harmonic transition-state theory on RPBE//rev-vdW-DF2 predicts that the reaction Ir(EtCp)(chd)* → Ir(chd)* + (EtCp)* on Ir(211) precovered with 7.7 NH per nm² (1.82 nm² cell, chd: 1,3-cyclohexadiene) (remark: may be too fast, as any rise to the separated fragments isn't counted) has a log10 of the reactive uptake coefficient at 300 °C, excluding site blocking by the layer of -28.5.
harmonic transition-state theory on RPBE//rev-vdW-DF2 gives the formation of IrF5* and F* from IrF6* on the Al/Ir-terminated IrAl(110) slab with H preadsorbed at an areal density of 7.8 nm⁻² (slab area 1.02 × 10⁻¹⁴ cm² per cell) (remark: the layer rearranges into a higher form than its reference, and a lower one may exist; may be too fast, as any rise to the separated fragments isn't counted) a log10 of the reactive uptake coefficient at 300 °C, excluding site blocking by the layer of 0.0.
harmonic transition-state theory on RPBE//rev-vdW-DF2 gives the reaction CH3CH2I* → CH3CHI* + H* on Ru(0001) precovered with 5.9 CH3 per nm² (1.02 nm² cell) (remark: the barrier may be too high, as the path starts above the reactants' lowest state; any barrier to entering the layer is left out) a log10 of the reactive uptake coefficient at 300 °C, excluding site blocking by the layer of -17.1.
harmonic transition-state theory on rev-vdW-DF2 predicts that cleavage of SiHCl3* into SiHCl2* + Cl* on a tetragonal MoSi2(112) slab terminated by Si and pre-covered by 4.0 PF3 per nm² (slab area 1.24 × 10⁻¹⁴ cm² per cell) (remark: this method missed its lab check on clean surfaces' barriers; the layer has a lower arrangement that the search missed; the search may have missed a lower arrangement of the layer; any barrier to entering the layer is left out; only an estimate, as no saddle converged) has a log10 of the reactive uptake coefficient at 300 °C, excluding site blocking by the layer of -6.8.
harmonic transition-state theory on r2SCAN+rVV10//rev-vdW-DF2 gives the reaction NiCp(NO)* → Ni(Cp)* + NO* on Al/Ni-terminated NiAl(110) precovered with 22.4 Ni per nm² (slab area 0.94 × 10⁻¹⁴ cm² per cell) (remark: the same calculation in rev-vdW-DF2 missed its lab check on clean surfaces' barriers; the surface itself rearranges; may include the slab's own magnetism; the layer rearranges into a higher form than its reference, and a lower one may exist; may be too fast, as any rise to the separated fragments isn't counted) a log₁₀ of the surface reaction probability per collision from the gas phase at 300 °C of 0.0.
harmonic transition-state theory on rev-vdW-DF2 gives the reaction CoCp(CO)2* → Co(cyclo[CCHCHCHCH])(CO)2* + H* on Co/Si-terminated CoSi(100) precovered with 14.1 Si per nm² (slab area 1.56 × 10⁻¹⁴ cm² per cell) (remark: this method missed its lab check on clean surfaces' barriers; the barrier may be too high, as the path starts above the reactants' lowest state; the surface itself rearranges; may be too fast, as any rise to the separated fragments isn't counted) a log₁₀ of the surface reaction probability per collision from the gas phase at 300 °C of -5.3.
harmonic transition-state theory on optB88-vdW//rev-vdW-DF2 predicts that the reaction H2* → 2 H* on Si-terminated MnP-type RhSi(011) (axes b < a < c) precovered with 15.2 H per nm² (slab area 1.58 × 10⁻¹⁴ cm² per cell) (remark: the same calculation in rev-vdW-DF2 missed its lab check on clean surfaces' barriers; any barrier to entering the layer is left out) has a log10 of the reactive uptake coefficient at 300 °C, excluding site blocking by the layer of -4.9.
harmonic transition-state theory on r2SCAN+rVV10//rev-vdW-DF2 predicts that the reaction Si2H6* → 2 SiH3* on Mo(110) precovered with 2.3 (Cp) per nm² (1.75 nm² cell) (remark: the same calculation in rev-vdW-DF2 missed its lab check on clean surfaces' barriers; the path may rise further; any barrier to entering the layer is left out; only an estimate, as no saddle converged) has a log10 of the reactive uptake coefficient at 300 °C, excluding site blocking by the layer of -0.1.